formula, case, theory, highest filled level relative to the vacuum (on the atom's side) [eV], lowest empty level relative to the vacuum (on the atom's side) [eV]
"one Hf atom on substrate-free monolayer 1H-WSe₂ with a W-centred vacancy complex that includes all six Se neighbours, three from each face", "adatom binding site, substrate supercell of 74 atoms", HSE06+rVV10 on r2SCAN+rVV10 geometries, -5.56, -5.14
"one Ta adatom on free-standing monolayer 1H-MoS₂ with two S vacancies, one per face at the closest possible separation, under 4% biaxial tensile strain", "adatom binding site, substrate supercell of 79 atoms", r2SCAN+rVV10, -5.47, -4.85
single Pb atom on a suspended 1T-PtSe₂ monolayer containing a single Pt vacancy, "adsorbed from above, 47-atom sheet supercell", r2SCAN+rVV10, -5.06, -4.36
"one Ti atom on free-standing pristine monolayer h-BN, at 6% biaxial tension", "where it lands, in a periodic sheet of 72 atoms", HSE06+rVV10 on r2SCAN+rVV10 geometries, -3.56, -1.89
single Pb atom on freestanding monolayer 1H-MoTe₂ with a V_Mo defect, "adatom binding site, substrate supercell of 62 atoms", r2SCAN+rVV10, -4.59, -4.23
single Pb atom on free-standing ML 1T-SnS₂ with a top-bottom S vacancy pair at the shortest possible separation, "adatom binding site, substrate supercell of 46 atoms", HSE06+rVV10 on r2SCAN+rVV10 geometries, -5.88, -4.49
one strontium atom on free-standing monolayer 1H-WS₂ with a vacancy of one tungsten and three of its sulfur neighbours (cut from the upper face), "adsorbed from above, 77-atom sheet supercell", r2SCAN+rVV10, -4.45, -3.92
"V/1T-HfSe₂ monolayer with one upper-face Se monovacancy (one V atom, no substrate)", "adsorbed from above, 47-atom sheet supercell", r2SCAN+rVV10, -4.78, -4.67